First-principles data

We ran r²SCAN on the Pd-Mn-In compound Pd2MnIn (space group #123) and found that its abs. cross section per particle volume (small sphere in water, 400–700 nm) is 23 μm²/μm³ and its abs. cross section per particle volume (small sphere in water, 700–1350 nm) is 6.5 μm²/μm³.

We ran r²SCAN on the Ca-Sc-Ag compound CaScAg4 (space group #65) and found that its formation energy is -0.22 eV atom⁻¹.

We ran r2SCAN+SOC on La4Ti3O8S4 (space group #5) and found that its r2SCAN band gap with spin-orbit coupling is 1.55 eV.

When NaCr3O8 (sodium chromium oxide) (space group #12) is calculated with HSE06, the theoretical minimum direct band gap is 3.23 eV.